Relaxed structures from a DFT study of interstitial Li at the P core of the 90° Shockley partial in InP (F-43m)

They can include metastable forms and reference structures, such as a clean host or a free molecule. Learned potentials proposed many of the starting structures, and made any amorphous part.

The defect in the dipole's cell (In288LiP288, charge +1, net moment 2 μB), relaxed in r2SCAN:
577
Lattice="20.4103 -20.5032 0.021 22.9027 20.5032 -0.0398 0 0 16.707" pbc="T T T"
P 21.227 -17.534 0.024
In 23.618 -16.668 0.025
P 16.276 -14.119 0.025
P 23.508 -14.113 0.012
In 18.695 -13.261 0.021
P 11.423 -10.666 0.029
P 18.664 -10.697 0.01
In 21.078 -9.842 0.004
In 30.634 -6.473 0.003
In 8.95 -6.386 0.022
P 37.657 -3.866 0.026
P 8.863 -3.819 0.023
In 3.967 -2.996 0.019
In 37.363 0.335 0.036
In 1.141 0.417 0.02
P 36.834 2.911 0.032
In 39.273 3.817 0.007
P 17.426 6.449 -0.007
P 24.605 6.397 -0.015
P 31.922 6.376 0.026
In 27.034 7.225 -0.009
In 19.828 7.287 -0.016
In 34.334 7.259 -0.006
P 19.832 9.837 -0.008
P 27.058 9.794 -0.009
In 15.032 10.68 0.019
In 22.235 10.686 -0.015
In 29.472 10.661 0.007
P 22.181 13.242 -0.016
P 29.443 13.23 -0.009
In 17.367 14.088 0.001
In 24.586 14.089 -0.019
P 24.463 16.646 -0.028
In 19.627 17.497 -0.015
In 32.954 -2.961 0.136
P 3.57 -0.454 0.086
In 8.262 0.426 0.061
In 14.633 0.639 0.143
In 31.941 3.809 0.075
P 14.982 13.228 0.067
P 32.703 -0.41 0.237
Li 34.516 1.068 1.105
In 11.938 0.632 1.63
P 12.732 -3.756 1.945
In 25.397 0.367 1.896
In 12.658 -6.343 2.04
P 25.734 2.935 2.041
P 11.422 3.088 2.028
In 28.216 3.717 2.024
In 6.757 3.902 2.045
In 9.061 7.304 2.027
P 17.632 -17.522 2.12
In 20.04 -16.662 2.114
P 19.916 -14.108 2.106
P 27.088 -14.06 2.071
In 15.056 -13.266 2.119
In 22.318 -13.254 2.1
P 15.039 -10.69 2.103
P 22.274 -10.7 2.091
P 29.45 -10.664 2.067
In 31.858 -9.861 2.074
In 10.205 -9.791 2.123
In 17.465 -9.835 2.101
In 24.67 -9.836 2.088
P 17.506 -7.267 2.1
P 24.686 -7.288 2.082
P 31.839 -7.328 2.069
P 10.218 -7.201 2.11
In 19.933 -6.418 2.088
In 27.081 -6.434 2.077
P 20.071 -3.857 2.089
P 27.133 -3.893 2.054
P 5.23 -3.831 2.116
In 29.516 -3.055 2.076
In 15.242 -2.975 2.054
In 22.499 -2.979 2.064
In 36.496 -2.952 2.116
In 7.646 -2.933 2.146
P 15.824 -0.458 2.107
P 29.789 -0.509 2.082
P 36.09 -0.462 2.08
P 22.914 -0.444 2.051
In 4.818 0.426 2.144
In 18.232 0.441 2.065
In 40.906 0.432 2.081
P 4.405 2.968 2.085
P 18.494 2.988 2.069
In 20.908 3.853 2.06
In 13.789 3.983 2.075
P 28.26 6.313 2.056
P 21 6.409 2.07
P 35.523 6.355 2.094
P 13.839 6.504 2.076
In 30.678 7.203 2.118
In 16.246 7.299 2.081
In 23.41 7.267 2.068
P 16.238 9.84 2.094
P 23.435 9.827 2.073
P 30.701 9.791 2.094
In 18.633 10.687 2.079
In 25.849 10.677 2.073
P 18.577 13.236 2.08
P 25.813 13.241 2.072
In 20.97 14.088 2.074
In 28.226 14.108 2.08
P 20.843 16.64 2.066
In 23.232 17.499 2.061
P 22.904 20.05 2.072
In 34.185 -6.378 2.159
P 34.108 -3.815 2.242
P 33.081 2.846 2.234
In 35.633 3.789 2.173
P 7.287 -0.385 2.258
In 32.143 0.354 2.69
P 12.357 -0.467 3.907
P 30.614 -4.068 4.127
In 11.611 -2.942 4.098
P 26.319 -0.448 4.143
In 21.747 0.433 4.14
In 28.682 0.434 4.117
In 37.339 0.432 4.055
P 14.933 2.995 4.125
P 22.079 2.981 4.146
In 24.521 3.828 4.115
In 10.245 3.976 4.14
P 24.614 6.396 4.145
P 10.258 6.505 4.118
In 27.042 7.239 4.129
P 21.242 -17.531 4.203
In 23.637 -16.669 4.199
P 16.303 -14.093 4.202
P 23.513 -14.117 4.188
In 25.901 -13.252 4.178
In 18.717 -13.244 4.195
P 11.413 -10.689 4.207
P 18.679 -10.687 4.186
P 25.851 -10.705 4.173
In 28.244 -9.868 4.161
In 13.83 -9.792 4.184
In 21.09 -9.836 4.18
P 21.122 -7.279 4.174
P 28.232 -7.334 4.161
P 13.851 -7.204 4.16
In 30.642 -6.584 4.164
In 16.299 -6.385 4.181
In 23.526 -6.41 4.167
In 9.017 -6.271 4.2
P 23.644 -3.857 4.162
P 37.697 -3.874 4.173
P 16.407 -3.812 4.183
P 9.052 -3.658 4.207
In 3.948 -3.001 4.196
In 18.877 -2.982 4.166
In 26.053 -3.001 4.154
P 3.601 -0.451 4.204
P 19.296 -0.44 4.195
P 39.762 -0.435 4.173
In 1.184 0.424 4.184
In 14.722 0.44 4.209
P 29.367 2.922 4.189
P 36.924 2.977 4.219
P 7.878 3.098 4.156
In 17.327 3.861 4.153
In 39.336 3.854 4.177
P 31.885 6.314 4.229
P 17.409 6.412 4.163
In 34.306 7.229 4.191
In 12.651 7.327 4.16
In 19.811 7.265 4.157
P 19.825 9.818 4.161
P 27.078 9.816 4.151
P 12.64 9.857 4.158
In 15.037 10.687 4.172
In 22.226 10.675 4.161
In 29.494 10.706 4.169
P 14.997 13.231 4.189
P 22.176 13.231 4.161
P 29.501 13.291 4.162
In 17.384 14.083 4.168
In 24.58 14.082 4.159
P 24.451 16.638 4.154
In 19.652 17.517 4.156
In 31.88 3.728 4.333
In 32.906 -3.109 4.397
In 8.36 0.585 4.401
P 32.223 -0.645 5.148
In 10.856 0.622 5.639
P 30.137 -0.653 5.942
P 20.069 -3.855 6.25
P 27.169 -3.905 6.247
In 29.568 -3.149 6.212
In 22.494 -2.985 6.248
P 36.213 -0.467 6.152
In 40.94 0.44 6.243
In 25.259 0.459 6.247
P 18.477 2.984 6.245
P 25.673 2.996 6.239
P 11.436 3.058 6.179
In 20.898 3.847 6.233
In 13.807 3.909 6.199
In 28.119 3.857 6.225
P 13.838 6.448 6.227
P 20.996 6.405 6.245
P 28.223 6.412 6.248
In 9.063 7.295 6.222
In 16.233 7.288 6.245
In 23.41 7.256 6.234
P 23.431 9.816 6.246
In 18.634 10.669 6.249
In 25.845 10.661 6.24
P 18.586 13.216 6.246
P 25.803 13.223 6.244
In 28.214 14.087 6.244
P 20.852 16.64 6.244
In 23.241 17.506 6.248
P 17.643 -17.518 6.308
In 20.05 -16.66 6.297
P 19.919 -14.104 6.287
P 27.089 -14.066 6.281
In 22.322 -13.252 6.279
In 15.081 -13.231 6.287
P 15.051 -10.664 6.269
P 22.278 -10.696 6.271
P 29.449 -10.67 6.254
In 31.851 -9.856 6.275
In 10.207 -9.787 6.291
In 17.476 -9.824 6.271
In 24.674 -9.831 6.258
P 17.514 -7.261 6.258
P 24.695 -7.281 6.256
P 31.843 -7.323 6.273
P 10.221 -7.198 6.286
In 27.097 -6.454 6.253
In 34.234 -6.497 6.324
In 19.937 -6.414 6.259
In 12.659 -6.336 6.269
P 5.207 -3.86 6.276
P 12.727 -3.744 6.274
In 15.225 -2.954 6.296
In 36.524 -3.018 6.256
In 7.613 -2.947 6.277
P 22.857 -0.44 6.252
In 4.671 0.421 6.336
In 18.127 0.442 6.29
P 4.396 2.974 6.278
In 35.681 3.844 6.308
In 6.757 3.892 6.271
P 35.565 6.403 6.274
In 30.66 7.243 6.287
P 16.232 9.833 6.256
P 30.695 9.82 6.264
In 20.975 14.086 6.251
P 22.949 20.062 6.252
P 34.194 -3.954 6.397
P 7.055 -0.444 6.361
P 15.657 -0.406 6.397
P 33.256 2.932 6.417
In 33.906 0.455 6.764
P 10.712 -0.426 8.047
In 29.052 0.435 8.128
P 26.568 -0.431 8.238
In 37.383 0.385 8.227
P 25.872 -10.654 8.349
In 28.272 -9.813 8.34
P 28.296 -7.265 8.342
P 13.882 -7.248 8.336
In 23.534 -6.404 8.344
P 16.458 -3.855 8.347
P 30.779 -3.875 8.329
P 37.697 -3.917 8.34
P 23.666 -3.843 8.335
In 18.905 -2.999 8.347
In 26.075 -2.964 8.321
In 11.283 -2.942 8.276
P 19.317 -0.458 8.341
P 39.783 -0.455 8.329
In 21.724 0.446 8.335
P 7.946 2.984 8.338
P 22.058 2.991 8.334
P 29.379 2.971 8.283
P 14.957 3.143 8.332
In 10.288 3.922 8.27
In 17.374 3.913 8.335
In 24.485 3.863 8.328
P 24.592 6.416 8.338
P 10.259 6.457 8.301
P 17.424 6.455 8.338
In 12.656 7.273 8.317
In 19.83 7.286 8.337
In 27.015 7.26 8.343
P 12.649 9.805 8.323
P 19.831 9.836 8.344
P 27.049 9.82 8.343
In 22.237 10.679 8.34
P 22.182 13.236 8.342
P 29.441 13.238 8.342
In 17.393 14.041 8.336
In 24.589 14.081 8.339
P 24.468 16.639 8.337
In 19.65 17.49 8.334
P 21.245 -17.53 8.388
In 23.632 -16.659 8.384
P 16.289 -14.099 8.379
P 23.521 -14.103 8.368
In 18.707 -13.246 8.374
In 25.897 -13.199 8.353
P 11.41 -10.681 8.384
P 18.673 -10.683 8.364
In 13.836 -9.822 8.363
In 21.087 -9.83 8.357
P 21.124 -7.268 8.351
In 8.949 -6.381 8.376
In 16.32 -6.416 8.354
In 30.699 -6.435 8.353
P 8.862 -3.815 8.378
In 3.972 -2.999 8.379
In 1.173 0.423 8.409
In 8.262 0.425 8.416
P 36.905 2.926 8.378
In 31.863 3.774 8.424
In 39.315 3.844 8.357
P 31.878 6.353 8.374
In 34.305 7.237 8.358
In 15.044 10.644 8.357
In 29.469 10.671 8.354
P 15.006 13.185 8.394
P 3.592 -0.456 8.456
In 14.634 0.639 8.498
In 33.188 -3.092 8.563
P 33.956 -0.63 9.188
In 11.939 0.63 9.984
P 35.989 -0.623 10.14
P 12.732 -3.754 10.299
P 29.977 -0.502 10.264
In 25.356 0.437 10.348
P 27.085 -14.064 10.426
P 22.283 -10.69 10.443
P 29.443 -10.677 10.424
In 31.852 -9.896 10.425
In 24.679 -9.823 10.439
P 31.838 -7.368 10.422
P 24.707 -7.27 10.431
In 19.932 -6.417 10.441
In 27.107 -6.423 10.423
In 12.658 -6.341 10.394
P 20.075 -3.853 10.44
P 27.202 -3.868 10.403
In 36.52 -3.135 10.446
In 15.24 -2.973 10.41
In 22.503 -2.977 10.423
In 29.601 -3.049 10.402
P 22.908 -0.434 10.402
In 18.227 0.448 10.432
In 40.879 0.436 10.437
P 4.407 2.965 10.445
P 18.491 2.996 10.426
P 25.695 2.984 10.404
P 11.423 3.085 10.381
In 35.549 3.702 10.44
In 28.152 3.817 10.399
In 6.758 3.899 10.401
In 20.903 3.862 10.431
In 13.791 3.98 10.428
P 35.508 6.303 10.432
P 20.997 6.417 10.432
P 28.235 6.383 10.422
P 13.841 6.5 10.429
In 9.057 7.293 10.381
In 16.249 7.291 10.436
In 23.41 7.268 10.438
P 23.433 9.827 10.435
P 30.697 9.812 10.443
In 18.634 10.678 10.438
In 25.848 10.676 10.44
P 18.576 13.228 10.444
P 25.813 13.239 10.434
In 20.97 14.082 10.432
In 28.226 14.106 10.437
P 20.84 16.636 10.429
In 23.23 17.497 10.421
P 22.881 20.048 10.435
P 17.649 -17.517 10.474
In 20.054 -16.656 10.474
P 19.921 -14.102 10.459
In 15.03 -13.283 10.465
In 22.323 -13.246 10.454
P 15.032 -10.702 10.455
In 10.206 -9.786 10.475
In 17.458 -9.84 10.454
P 17.506 -7.269 10.453
P 10.219 -7.197 10.463
In 34.225 -6.56 10.533
P 5.233 -3.833 10.476
In 7.648 -2.933 10.504
P 15.822 -0.455 10.465
In 4.83 0.425 10.511
P 33.027 2.883 10.549
In 30.667 7.232 10.464
P 16.238 9.831 10.452
P 7.296 -0.386 10.618
P 34.177 -4.032 10.668
In 32.293 0.418 10.809
P 12.358 -0.466 12.262
In 28.782 0.431 12.31
P 39.588 -0.446 12.447
In 37.107 0.411 12.422
P 16.282 -14.115 12.546
P 23.509 -14.118 12.543
In 18.7 -13.258 12.543
In 25.897 -13.254 12.532
P 18.673 -10.697 12.536
P 25.845 -10.707 12.525
In 28.237 -9.872 12.516
In 13.83 -9.792 12.535
In 21.085 -9.84 12.531
P 21.125 -7.281 12.523
P 28.225 -7.337 12.515
P 13.853 -7.204 12.512
In 30.639 -6.607 12.511
In 16.3 -6.385 12.534
In 23.53 -6.406 12.516
P 30.616 -4.092 12.471
P 23.66 -3.852 12.506
P 16.41 -3.811 12.535
In 18.881 -2.98 12.521
In 26.071 -2.989 12.492
In 11.613 -2.941 12.453
P 26.404 -0.44 12.486
In 1.172 0.421 12.539
In 21.765 0.433 12.52
P 29.358 2.934 12.494
P 14.933 2.996 12.482
P 22.08 2.982 12.512
P 36.865 2.96 12.512
P 7.879 3.095 12.511
In 24.522 3.825 12.523
In 39.301 3.827 12.504
In 17.327 3.864 12.514
In 10.246 3.97 12.494
P 17.407 6.415 12.525
P 24.615 6.393 12.517
P 10.256 6.498 12.471
In 27.042 7.238 12.53
In 34.31 7.222 12.522
In 12.65 7.317 12.516
In 19.809 7.269 12.522
P 12.637 9.845 12.515
P 19.82 9.823 12.528
P 27.078 9.815 12.522
In 22.224 10.675 12.523
In 29.495 10.706 12.53
P 22.172 13.231 12.522
P 29.502 13.29 12.519
In 17.38 14.063 12.539
In 24.577 14.081 12.519
P 24.447 16.637 12.513
In 19.629 17.514 12.507
P 21.241 -17.533 12.563
In 23.635 -16.67 12.557
P 11.416 -10.692 12.554
In 9.018 -6.272 12.556
P 37.679 -3.886 12.571
P 9.054 -3.659 12.563
In 3.945 -3.003 12.553
P 3.591 -0.454 12.558
P 19.308 -0.439 12.551
In 14.721 0.442 12.567
In 31.846 3.784 12.624
P 31.874 6.357 12.57
In 15.045 10.642 12.552
P 15.008 13.176 12.604
In 32.928 -3.179 12.719
In 8.363 0.584 12.761
P 32.25 -0.691 13.172
In 10.859 0.621 13.996
P 30.224 -0.697 14.091
In 29.532 -3.165 14.543
In 40.834 0.427 14.538
P 11.437 3.057 14.534
P 17.599 -17.526 14.646
In 20.019 -16.674 14.645
P 19.902 -14.117 14.636
P 27.085 -14.07 14.633
In 22.307 -13.262 14.63
In 15.082 -13.235 14.635
P 15.054 -10.667 14.619
P 22.267 -10.705 14.622
P 29.443 -10.675 14.607
In 31.844 -9.86 14.628
In 10.21 -9.792 14.64
In 17.477 -9.827 14.623
In 24.664 -9.838 14.61
P 17.516 -7.264 14.609
P 24.683 -7.289 14.606
P 31.821 -7.328 14.634
P 10.223 -7.201 14.639
In 19.941 -6.415 14.61
In 27.08 -6.443 14.601
In 12.66 -6.336 14.622
P 5.208 -3.863 14.63
P 20.077 -3.858 14.597
P 27.129 -3.898 14.602
P 12.729 -3.744 14.627
In 22.504 -2.983 14.602
In 36.461 -3.025 14.643
In 7.613 -2.949 14.631
P 36.154 -0.466 14.597
P 22.922 -0.449 14.596
In 18.133 0.439 14.645
P 25.711 2.947 14.608
P 4.396 2.971 14.632
P 18.479 2.982 14.603
In 20.902 3.843 14.602
In 28.17 3.764 14.605
In 35.658 3.841 14.631
In 6.757 3.89 14.625
In 13.806 3.911 14.556
P 28.247 6.347 14.619
P 13.837 6.45 14.587
P 20.996 6.402 14.604
P 35.57 6.403 14.612
In 9.06 7.291 14.574
In 16.233 7.284 14.614
In 23.41 7.253 14.602
P 16.234 9.826 14.643
P 23.432 9.814 14.606
P 30.697 9.816 14.623
In 18.628 10.68 14.616
In 25.847 10.658 14.607
P 18.574 13.231 14.627
P 25.804 13.221 14.602
In 20.965 14.095 14.606
In 28.215 14.083 14.601
P 20.833 16.651 14.597
In 23.223 17.513 14.597
P 22.874 20.065 14.573
In 34.204 -6.484 14.701
In 15.228 -2.953 14.65
P 7.053 -0.447 14.715
In 4.669 0.419 14.686
In 25.383 0.379 14.693
P 33.234 2.976 14.685
In 30.664 7.238 14.651
P 34.127 -3.941 14.794
P 15.662 -0.406 14.752
In 33.787 0.462 14.827
P 10.711 -0.428 16.402
In 30.174 0.394 16.441
In 11.284 -2.944 16.63
P 26.746 -0.481 16.628
P 29.536 2.896 16.631
In 10.288 3.926 16.624
In 25.885 -13.214 16.705
P 25.852 -10.673 16.701
In 13.847 -9.813 16.713
In 28.25 -9.835 16.692
P 21.113 -7.283 16.704
P 28.242 -7.297 16.694
P 13.888 -7.241 16.688
In 16.326 -6.413 16.705
In 23.522 -6.417 16.698
P 16.465 -3.853 16.698
P 23.648 -3.867 16.688
P 30.633 -3.935 16.69
In 18.914 -3 16.695
In 26.026 -2.902 16.68
P 19.337 -0.462 16.686
P 39.783 -0.45 16.676
In 21.759 0.425 16.673
P 7.948 2.985 16.691
P 22.082 2.976 16.685
P 14.955 3.142 16.687
In 24.521 3.837 16.684
In 17.373 3.908 16.691
P 10.259 6.461 16.655
In 12.654 7.284 16.674
P 12.645 9.818 16.681
